First-principles data

zirconium trialuminide (Al3Zr) (No. 139), free-standing wire, 1.36 nm across and running along [110],, D0₂₃ structure, repeat unit Al36Zr12 (48 atoms), 300 K, transport along the nanowire axis / PBEsol on rescaled r2SCAN geometries (remark: not checked against measurements; functionals differ widely on its moments; its moments gain little, and may vanish with more k-points) / ballistic conductance 5.56 G₀ / ballistic conductance per cross-sectional area 0.297 ×10¹⁵ S/m² / ratio to the bulk's ballistic conductance per area 0.683 / ratio to the bulk's conductivity (at the same constant relaxation time) 0.205